Calculated properties

GGA-PBE gives yttrium scandium indium nitride (Y2ScInN4) (No. 47) ([100], [010] shear strain component = +6.75%) a mean electron mass of 0.19 electron masses.